compound	symmetry	case	functional	remark	result
fluorine–manganese neutral-atom pair in isolation	-	lowest electronic state found, relative to the separate atoms	scalar-relativistic LDA	not checked against measurements	energy relative to the separated atoms at R = 0.4 Å 925.8 eV; energy relative to the separated atoms at R = 0.45 Å 647.0 eV; energy relative to the separated atoms at R = 0.5 Å 455.2 eV; energy relative to the separated atoms at R = 0.6 Å 235.4 eV; energy relative to the separated atoms at R = 0.7 Å 129.7 eV; energy relative to the separated atoms at R = 0.8 Å 75.60 eV
amorphous oxide of In and Ga in the atomic ratio 3:1	-	O atom (neighbours Ga at 1.98 Å (which has 4 O), In at 2.18 Å (5 O), In at 2.27 Å (4 O), In at 2.53 Å (6 O); 2.58 Å from the defect) at an O vacancy holding one H (charge +1; as H on metal; the missing O was bonded to 1 In and 2 Ga; nearest metals Ga at 2.1 Å, In at 2.3 Å, Ga at 2.7 Å, Ga at 3.3 Å and In at 3.5 Å)	LAK on r2SCAN geometries	such values missed their lab check; a learned potential made the glass; the sign means little, as η is near 1	¹⁷O quadrupole coupling constant (C_Q) -2.09 MHz; asymmetry parameter η of the electric field gradient tensor 0.87
As dangling bond (backed by one As, one Ga and one In) with S in place of the As near the interface of Al2O3 on As-terminated In0.5Ga0.5As(001)	-	0.9 Å into the In0.5Ga0.5As from interface 1, the upper As-terminated (001) face of In0.5Ga0.5As against Al2O3	r²SCAN	one site in one model; one charge is only metastable; the same calculation in HSE06 missed its lab check	(0/-1) charge transition level above the VBM of In₀.₅Ga₀.₅As 0.46 eV
homogeneous gas-phase protolytic reaction between WOCl₄ and H₂O₂ producing WO(OOH)Cl₃ and HCl	-	-	ωB97M-V//ωB97X-D3(BJ)	this method missed its lab check on activation energies	enthalpic barrier at 298 K from infinitely separated reactants along the singlet reaction path 18.3 kJ mol⁻¹
gas-phase reaction Al(CH3)3 + Si(OH)(OSiH3)3 → Al(OSi(OSiH3)3)(CH3)2 + CH4	-	second reactant: a molecular model of a lone silanol; surface modeled: silica	ωB97M-V//ωB97X-D3(BJ)	not checked against measurements	enthalpic barrier at 298 K from infinitely separated reactants along the singlet reaction path -30.4 kJ mol⁻¹
gas-phase ion-pair formation e⁻ + TeH(iPr) → Te(iPr)⁺ + H⁻ + e⁻	-	-	PBE0-D3(BJ)//ωB97X-D3(BJ)	not checked against measurements	thermodynamic energy threshold E_thr at 0 K 10.10 eV
gas-phase dissociation SiH3Et → SiH2Et + H	-	-	ωB97M-V//ωB97X-D3(BJ)	not checked against measurements	bond dissociation energy at 0 K 3.96 eV
solid Mg(C8H21N2Si)2 (C8H21N2Si has SMILES CN(C)CCC[N-][Si](C)(C)C)	-	molecular crystal, space group P-1, 4 formula units per primitive cell	r2SCAN-D4//rev-vdW-DF2	the same calculation in rev-vdW-DF2 missed its lab check on differences between like compounds	static sublimation energy without vibrational contributions 112.1 kJ mol⁻¹; ΔH_sub(298 K) estimated as ΔE_static − 2RT 107.2 kJ mol⁻¹; D4 dispersion correction to the static sublimation energy 76.3 kJ mol⁻¹
a-OsSi	-	melt-quenched, atoms at rest	r2SCAN + Kubo-Greenwood on PBEsol geometries	this method missed its lab check on glasses; the true value may be far higher, owing to localization; not fully relaxed; a learned potential made the glass	ρ_res 388 μΩ·cm
SiMe3(OMe) adsorbed on bare Si(100), with buckled dimers (p(2×2))	-	coverage 0.85 per nm², intact	r2SCAN+rVV10	at best metastable, as a reacted form is lower in r2SCAN+rVV10	deformation energy of the surface 0.26 eV; adsorbate strain energy (distortion/interaction analysis) 0.33 eV; interaction energy (E_int) of the distorted fragments, adsorbate and surface -1.97 eV; E_ads,nl (nonlocal dispersion part of the adsorption energy) -0.39 eV
pristine ruthenium (0001) substrate	-	C atom (bonded to 2 H and 2 C) of intact adsorbed (2,4-dimethylpentadienyl)(ethylcyclopentadienyl)ruthenium, coverage 0.99 per nm²	r2SCAN on r2SCAN+rVV10 geometries	partly dissociated, with a bond stretched by over 18%; the hole is probably overscreened in this small cell; a charge-transfer final state, so the main line may lie higher	q_Bader(C) with the core hole (hole charge included) -1.06 e; increase in the adsorbate's Bader electron population with the core hole (an overestimate of the charge transfer) 0.74
ordered Hf₀.₅Zr₀.₅O₂	Pc	iron diffusing interstitially, an ordered alloy, path: the lowest for long-range travel along one line, charge 0	HSE	a rival form or path lies close; the supercell may bias an open shell's anisotropy; not checked against measurements	lowest principal value of the migration dipole tensor, P_saddle − ⟨P_ground⟩ with the ground state averaged over its orientations (positive when it dilates the lattice) -5.1 eV; middle eigenvalue of ΔP = P_saddle − ⟨P_ground state⟩, with ⟨ ⟩ the average over orientations (positive for lattice expansion) 1.1 eV; ΔP_max, largest principal elastic dipole of the transition state after subtracting the orientation-averaged ground-state dipole (positive for dilatation of the crystal) 14.7 eV
elementary step CFO* + * → CO* + F* on W(110)	-	-	r2SCAN+rVV10//rev-vdW-DF2	not checked against measurements	reaction energy for separately adsorbed reactants and products -1.33 eV
CH₃CH(CH₃)NH₂/Rh(111) adsorption system	-	-	detailed balance with unit sticking on RPBE//rev-vdW-DF2	the same calculation in rev-vdW-DF2 missed its lab check on binding energies	log10(k_d/s⁻¹) for desorption at 200 °C 12.8; log10(k_d/s⁻¹) for desorption at 300 °C 13.4; log10(k_d/s⁻¹) for desorption at 400 °C 13.9
β-silicon nitride	P6₃/m	nitrogen-site vacancy complexed with hydrogen in an interstitial position, charge -3, Cs symmetry, local vibrational mode: the highest of 2, mainly a stretch of Si-H	r²SCAN	the neighbours' giving way would lower it by roughly 1%	anharmonic fundamental frequency in the independent-mode approximation 1705 cm-1; anharmonic wavenumber of the first overtone 3352 cm-1; ν_anh(0→1) with D replacing H 1236 cm-1; frequency ratio r = ω_H/ω_D including anharmonicity 1.380; relative anharmonic correction to the harmonic frequency -3.6 %
amorphous SiO₂ with a methylated surface, used as a model of SiOCH, having 2.8 Si-CH₃ and 1.4 OH per square nanometer	-	SiH2I2 adsorbed, 1.45 nm² cell	r2SCAN+rVV10	one patch of a glass that a learned potential made; the slab may have a lower form	closest I···H contact, I of the molecule to H of the surface 2.76 angstrom; q_Bader of the adsorbed molecule 0.07 e